Calculated properties

Q: What does r2SCAN give for CaMg$_{2}$Ag$_{2}$Sn$_{2}$ (space group R$\bar{3}$m)?
A: The V$_{zz}$ at the Ca nucleus is 0.13 ×10²¹ V/m², the EFG asymmetry parameter η at the Ca site is 0.00, the absolute value of eQV_zz/h at the calcium nucleus is 0.124 MHz, the max. NQR freq. (Ca) is 0.027 MHz, the V$_{zz}$ at the Mg nucleus is 0.33 ×10²¹ V/m² and the EFG asymmetry parameter η at the Mg site is 0.00.

Q: What does r2SCAN give for LaPd4Au2 (space group I4/mmm)?
A: The DOS at E$_{F}$ with SOC is 0.39 per eV per atom.

Task: estimate the r2SCAN result for Tl3TbAs2O6 (space group P-3m1).
Answer: mean atomic volume 18.5 Å^3/atom

Task: estimate the r2SCAN result for LaCoGa$_{4}$ (space group Pmma).
Answer: mean atomic volume 17.9 Å^3/atom

Task: estimate the r2SCAN+rVV10 result for Sr$_{2}$CeThP$_{4}$ (space group P2/m).
Answer: b-axis hole effective mass 0.71 m0, hole effective mass at 6° from the normal to the bc plane 0.84 m0 and effective hole mass along a direction tilted 6° from the c axis 1.2 m0

Task: estimate the r2SCAN result for EuScO3 (space group Pnma).
Answer: ΔE$_{f}$ -3.49 eV/atom

Q: What does r2SCAN give for YPd$_{8}$Cu$_{4}$ (space group I4/mmm)?
A: The absorption cross section per unit volume of a small sphere in water from 400 to 700 nm is 15 μm²/μm³ and the absorption cross section per unit volume of a small sphere in water from 700 to 1350 nm is 5.2 μm²/μm³.

Task: estimate the r2SCAN result for Hf$_{2}$Al$_{6}$Si (space group C2/m).
Answer: elastic tensor component C$_{11}$ 172 GPa, elastic tensor component C$_{12}$ 38.4 GPa, elastic tensor component C$_{13}$ 76.1 GPa, elastic tensor component C$_{22}$ 203 GPa, elastic tensor component C$_{23}$ 101 GPa and elastic tensor component C$_{33}$ 158 GPa

Q: What does r2SCAN give for Mg$_{3}$WIr$_{4}$ (space group P4/mmm)?
A: The electron occupation of the 5d subshell per tungsten atom is 4.8, the mean energy of the filled tungsten 5d states measured from the Fermi level is -4.58 eV, the electron occupation of the 5d subshell per iridium atom is 8.3 and the mean energy of the filled iridium 5d states measured from the Fermi level is -3.52 eV.

Task: estimate the r2SCAN+rVV10 result for (NH$_{4}$)$_{2}$Nd$_{2}$(CO$_{3}$)(C$_{2}$O$_{4}$)$_{3}$·2H$_{2}$O (space group P$\bar{1}$).
Answer: energy separation ΔE to the next valence band 0.23 eV

Q: What does r2SCAN give for Fe$_{3}$Ni$_{3}$Si$_{2}$ (space group Pmmm) (remark: metallic, and in good metals electrons carry most of the heat)?
A: The Pugh's ratio B/G is 2.56, the compressional wave velocity is 6.36 km s⁻¹, the shear-wave speed c$_{s}$ is 3.23 km s⁻¹, the average elastic wave velocity v$_{m}$ is 3.62 km s⁻¹, the characteristic Debye temperature Θ is 484 K and the amorphous limit of the lattice thermal conductivity is 1.4 W m-1 K-1.

Task: estimate the r2SCAN result for ScZnInGa (space group Pmmm).
Answer: shear modulus G 55.5 GPa, elastic modulus (E) 136 GPa, Poisson's ratio ν 0.22, calculated density 6.65 g/cm3, bulk modulus (K) 81.0 GPa and universal anisotropy factor A$_{U}$ 0.02